## β-Si₃N₄(0001) surface with 6.0 NH₂/nm² and 6.0 NH/nm², reaction N-SiH2Cl* + NH3 → N-SiH2(NH2)* + HCl (co-reactant's ligand exchange; following N-H* + SiH2Cl2 → N-SiH2Cl* + HCl; the grafted Si is bonded to one NH of the surface), slab model with a 1.50 nm² lateral cell
transition-state theory on rev-vdW-DF2//r2SCAN+rVV10 results
remark: r2SCAN+rVV10 missed its lab check on barriers; the products lie above the transition state
lg(r/s⁻¹) per free surface site, gas → TS, 1 Torr, 100 °C: -2.2
lg(r/s⁻¹) per free surface site, gas → TS, 1 Torr, 200 °C: -1.3
lg(r/s⁻¹) per free surface site, gas → TS, 1 Torr, 300 °C: -0.7
lg(r/s⁻¹) per free surface site, gas → TS, 1 Torr, 400 °C: -0.2
lg(k/s⁻¹), adsorbed state → TS, at 100 °C: 4.4
lg(k/s⁻¹), adsorbed state → TS, at 200 °C: 5.9

## SiCl₂OCH(CH₃)₂* → SiClOCH(CH₃)₂* + Cl* on the Si-terminated C54-TiSi₂(111) surface
rev-vdW-DF2 results
remark: this method missed its lab check
E_a from the adsorbed reactant: 0.39 eV

## SiMe4 adsorbed on fluorinated β-Ga2O3(010), with 2.9 terminal F and 8.7 bridging F per nm², not dissociated, surface concentration 0.73E14 cm-2
HSE06-D3//r2SCAN+rVV10 results
remark: not checked against measurements; the surface is metastable, as it has a lower form; a bond of the surface opens
adsorbate binding energy E_b (more negative = stronger binding): -0.85 eV

## F-covered Si(001)-2×1, reaction H(g) + F* → HF(g) (abstraction by a radical) at a surface Si atom, 2.36 nm² cell
r2SCAN+rVV10 results
remark: not checked against measurements
net reaction energy including product desorption, from separated reactants to separated products: -0.24 eV

## O(2×2)/Ru(0001) surface with hcp-site O at 1/4 ML coverage, Br atom (bonded to 3 Ru of the surface) of adsorbed atomic Br, θ = 0.99 nm⁻²
RPBE ΔSCF on r2SCAN+rVV10 geometries results
remark: not checked against measurements
BE(Br 3d5/2) + Φ(adsorbate-free surface) − BE(Br 3d5/2, Br bonded to H in HBr gas): -3.12 eV

## Rh₂Ga₉ (P2₁/c), r2SCAN-relaxed structure, b < a < c
HSE06 + Boltzmann transport with a constant mean free path results
remark: the same calculation in r2SCAN missed its lab check
single-band carrier concentration at 295 K from the absolute value of the mean R_H: 3.04 ×10²² cm⁻³
295 K Hall mobility per nm of MFP: 0.744 cm2/V·s

## bare amorphous HfO2, surface Hf atom (bonded to 6 O; 1.3 Å below the surface's top heavy atom; one of 2 alike)
r2SCAN+rVV10 results
remark: one small patch, and a learned potential made the glass
distance from Hf to its nearest bonded O neighbour: 1.97 Å
longest Hf–O bond length: 2.28 Å

## SiCl₄ on α-cristobalite SiO₂(101) with 4.9 single silanols per nm², not dissociated, surface concentration 0.61E14 cm-2
RPA@PBEsol//r2SCAN+rVV10 results
remark: not checked against measurements
adsorbate binding energy E_b (more negative = stronger binding): -0.30 eV

## amorphous indium-gallium oxide (1:1 In:Ga), defectless
r2SCAN ΔSCF results
remark: such values missed their lab check; a learned potential made the glass
change in the mean binding-energy difference O 1s less Ga 2p (relative to crystalline β-Ga2O3, mean over 4 quenched samples): -0.29 eV
change in the mean binding-energy difference O 1s less Ga 2p (relative to crystalline β-Ga2O3, lowest of 4 quenched samples): -0.37 eV
change in the mean binding-energy difference O 1s less Ga 2p (relative to crystalline β-Ga2O3, highest of 4 quenched samples): -0.18 eV
1-sigma scatter of the change in the average XPS binding energy difference O 1s − Ga 2p (4 quenched samples): 0.09 eV
change in the mean binding-energy difference O 1s less In 3d (relative to crystalline In2O3, mean over 4 quenched samples): 0.05 eV
change in the mean binding-energy difference O 1s less In 3d (relative to crystalline In2O3, lowest of 4 quenched samples): 0.01 eV

## Cl on O's site in amorphous InGaZnO4 of low density (5.53 g/cm³), at an O site originally bonded to Zn at 2.07 Å, In at 2.09 Å, In at 2.15 Å, Zn at 2.17 Å, Fermi level at the conduction band minimum, against ½Cl2 and ½O2
HSE06 (relaxed in HSE06) results
remark: a learned potential made the glass; not checked against measurements; one site in one model
formation energy in charge state +1: 1.74 eV
formation energy in charge state -1: 2.47 eV

## hexagonal lanthanum oxide (P3̄m1), Ni_La, most favourable atomic arrangement for each defect charge
r2SCAN results
remark: the supercell may bias an open shell's anisotropy; not checked against measurements
lowest principal elastic dipole moment at charge -2 and E_F = E_v (positive sign: defect expands the lattice): -1.9 eV
intermediate principal value of the force dipole tensor (elastic dipole, positive for dilation of the crystal) in the -2 charge state, E_F at the valence band top: 6.5 eV
highest elastic dipole principal value for the defect with charge -2, Fermi level at the top of the valence band (expansion positive): 7.8 eV

## O vacancy with extra H and F, near the a-HfO₂/a-InGa₃Zn₂O₈ interface, d_int = 0.7 Å (in a-InGa₃Zn₂O₈, from interface #1)
r2SCAN results
remark: one site in one model; a nearby site is lower; a lower state of another sort isn't counted; a lower structure may be missing; not checked against measurements
passivation energy relative to H₂ and F₂ molecular reservoirs (negative = exothermic), E_F at midgap of amorphous InGa₃Zn₂O₈: -4.19 eV
passivation reaction energy (negative if exothermic) from HF (Fermi level at mid-gap of amorphous InGa3Zn2O8): -1.37 eV